formula, case, theory, remark, core-level Ga 2p binding-energy shift (relative to its element's mean in the defect-free film) [eV]
amorphous InGaZnO4 generated with a cooling rate of 3 K/ps, "Ga atom (neighbours O at 1.88, 1.91, 2.06 and 2.08 Å; H at 1.60 Å; nearest metal Ga at 3.05 Å; 1.58 Å from the defect) at an O vacancy holding two H (charge 0; as two H on metals; the missing O was bonded to 3 Ga; nearest metals Ga at 1.6 Å, Ga at 2.1 Å, Ga at 2.8 Å, Ga at 2.9 Å and Zn at 3.3 Å)", LAK ΔSCF on r²SCAN geometries, not checked against measurements; a learned potential made the glass; includes a lasting rearrangement of the glass, 0.00